Within r²SCAN+rVV10, the etch step HF(g) → F (on 1 Al) + H (on 1 O) (HF splitting its H-F bond, starting over Al and O) on amorphous Al2O3 with 7.2 F per nm² (1.11 nm² cell) (remark: one patch of a glass that a learned potential made; the surface is metastable, as it has a lower form; charges from the smooth valence density) is found to have a Bader charge of the reacting Al atom at the transition state of 2.50 e, a Bader charge of the reacting O atom at the transition state of -1.66 e, a Bader charge of the reacting F atom at the transition state of -0.79 e and a Bader charge of the reacting H atom at the transition state of 0.71 e.